{"compound": "Ba3Ca3SnBi2", "space_group": "P-62m", "method": "r²SCAN+rVV10", "net magnetization [μ_B/atom]": 0.22}
{"compound": "cobalt trifluoride (CoF3)", "space_group": "I4/mcm", "method": "r²SCAN+U", "mass density [g/cm³]": 3.49, "formation energy ΔE_cp relative to the most competing phases [meV/atom]": 18, "experimental value": "CoF3 (phase not stated): density = 3.88 g/cm³ (hexagonal crystals)"}
{"compound": "NiMnS2", "space_group": "P-3m1", "method": "r²SCAN", "max. atomic moment [Bohr magnetons]": 4.16, "volume magnetization μ_0M [T]": 0.57, "magnetic energy difference ΔE = E_other − E_FM (lowest-energy other order) [meV per magnetic atom]": 44}
{"compound": "LiCo3Rh4", "space_group": "P4/mmm", "method": "r²SCAN", "formation energy ΔE_cp relative to the most competing phases [meV/atom]": 28, "cohesive energy per atom [eV per atom]": 4.73, "density of states at the Fermi level [per eV per atom]": 0.57}
{"compound": "GdNiP", "space_group": "P-6m2", "method": "r²SCAN", "mass density [g/cm³]": 7.91, "cohesive energy per atom [eV per atom]": 5.31, "density of states at the Fermi level [per eV per atom]": 0.36}
{"compound": "HfNiBe", "space_group": "Pnma", "method": "r²SCAN, from the Fermi surface", "mean intraband plasma frequency [eV]": 3.25}
{"compound": "CuNiGa4S8", "space_group": "P-4", "method": "r²SCAN", "formation enthalpy [eV per atom]": -0.65}
{"compound": "ThNpCN", "space_group": "P4/nmm", "method": "r²SCAN", "net magnetization [μ_B/atom]": 0.00}
{"compound": "LiMoF4", "space_group": "P-1", "method": "r²SCAN", "formation enthalpy [eV per atom]": -2.80}
{"compound": "cesium niobate (CsNbO3)", "space_group": "C2/m", "method": "r²SCAN", "bulk elastic modulus [GPa]": 65}
{"compound": "NaRuAs", "space_group": "P4/nmm", "method": "r²SCAN", "V/N [Å³/atom]": 19.0}
{"compound": "LiFe2OsO6", "space_group": "R3", "method": "HSE", "max. atomic moment [Bohr magnetons]": 3.96, "volume magnetization μ_0M [T]": 0.34, "magnetic energy difference ΔE = E_other − E_FM (lowest-energy other order) [meV per magnetic atom]": -70}